We ran GGA-PBE on a Br-for-S substitution (Br_S) in a sheet of GeS (1 in every 16 substituted) and found that its WF is 4.06 eV.
When a (110) slab of ThSi2-type BaGe2 (5.0 Å thick film) is calculated with GGA-PBEsol, the WF is 2.82 eV.